Compound	Symmetry	Theory	Calculated direct gap Eg^dir [eV]
CsBaP7	P2_1/m, #11	HSE06	2.29
epsilon-silver vanadium oxide	-	HSE06	2.58
AgBi2VO6	P2_1, #4	r²SCAN	2.78
NaBiHf2O6	Pc, #7	HSE06	5.01
Ba8Bi4H2O	I4/mmm	HSE06	1.04
Si4HBr	P2/m, #10	r2SCAN+D4	1.43
lithium nitride	R3m, #160	HSE06	3.37
ZnAlPSe	Pmn2_1, #31	r²SCAN	2.77